DFT results

Ti2NbHfO8 (Cmmm) was studied in r2SCAN, where its magnetic moment equals 0.08 Bohr magnetons per atom.